{"compound": "InGaZnO4 in a low-density amorphous state at 5.53 g/cm³", "system": "O atom (bonded to 2 Ga and 2 Zn; to 2 Ga and 1 Zn without the defect; 3.15 Å from the defect) at interstitial H (charge +1; as a hydroxyl; nearest metals Zn at 2.5 Å, Ga at 2.5 Å, Zn at 2.5 Å, Ga at 2.7 Å and Zn at 3.0 Å)", "method": "r²SCAN", "remark": "not checked against measurements; a learned potential made the glass; without the cell's charged background, about 0.2 eV higher per unit of positive charge; with the core hole its sign may differ", "initial-state contribution to the O 1s binding energy shift from the average over O atoms in the defect-free film [eV]": 0.40, "initial-state O 1s core-level binding energy shift relative to the same atom in the defect-free structure [eV]": 0.17}